Simulation summary

At the r²SCAN level, cubic Li3Pt4H12 (No. 229) shows a heat of formation of -0.30 eV/atom.
In the lab, ZnO (zincite, P63mc) shows a formation enthalpy of -348.3 kJ/mol (298 K). According to r²SCAN, ZnO (P6222) has a heat of formation of -1.50 eV/atom.
According to HSE06+D3, triclinic FeSnSe3 (No. 2) has a heat of formation of -0.53 eV/atom.
According to r2SCAN+rVV10, monoclinic SrGa2BiAs (No. 12) has a heat of formation of -0.56 eV/atom.
According to r²SCAN, Sr4SnO5 (P-1) has a heat of formation of -2.60 eV/atom.
According to r²SCAN, tetragonal Mn2GaSi (No. 123) has a heat of formation of -0.21 eV/atom.
At the r²SCAN level, cubic V4SiS8 (No. 216) shows a heat of formation of -1.09 eV/atom.
According to r²SCAN, YRuVO6 (C2) has a heat of formation of -2.44 eV/atom.
According to r2SCAN+rVV10, Cr2Re4O16(O2)·12H2O (P-1) has a heat of formation of -1.34 eV/atom.
At the r²SCAN level, tetragonal ZnFe2GeN4 (No. 82) shows a heat of formation of -0.19 eV/atom.
Experimentally, Ti2O3 (R-3c) has a formation enthalpy of -1535.5 kJ/mol (298 K). At the r²SCAN level, corundum-type Ti2O3 shows a heat of formation of -3.18 eV/atom.
At the r2SCAN+rVV10 level, Bi2GeSe5 (Pm) shows a heat of formation of -0.34 eV/atom.
In experiments on WO2Cl2 (Immm), the formation enthalpy is -780.3 kJ/mol (298.15 K). At the r2SCAN+U+rVV10 level, orthorhombic WO2Cl2 (No. 26) shows a heat of formation of -1.63 eV/atom.
At the HSE06 level, rhombohedral BiNiO3 (No. 146) shows a heat of formation of -1.02 eV/atom.
According to r2SCAN+rVV10, Cr2SnSe5 (C2/m) has a heat of formation of -0.66 eV/atom.
At the HSE06 level, K3AsSe2S2 (Pnma) shows a heat of formation of -0.95 eV/atom.